DFT results

r²SCAN predicts that interstitial Cr in HfZrO4 in P-1 (an ordered alloy) (remark: a lower state may be missing) has a μ_Cr in the PAW sphere at defect charge state q = +5 of 0.97 Bohr magnetons, a μ_Cr in the PAW sphere at defect charge state q = +4 of 1.76 Bohr magnetons, a μ_Cr in the PAW sphere at defect charge state q = +3 of 2.50 Bohr magnetons, a μ_Cr in the PAW sphere at defect charge state q = +2 of 3.13 Bohr magnetons, a μ_Cr in the PAW sphere at defect charge state q = +1 of 2.54 Bohr magnetons and a μ_Cr in the PAW sphere at defect charge state q = -3 of 0.94 Bohr magnetons.